BiLa2F11 (Ibam) was studied in DFT (r2SCAN), where its La 5d orbital occupancy per atom equals 0.9, its band center ε_5d − E_VBM of occupied La states equals -2.09 eV, its La 4f orbital occupancy per atom equals 0.2, its band center ε_4f − E_VBM of occupied La states equals -1.32 eV, its Bi 6s orbital occupancy per atom equals 1.0 and its band center ε_6s − E_VBM of occupied Bi states equals -8.41 eV.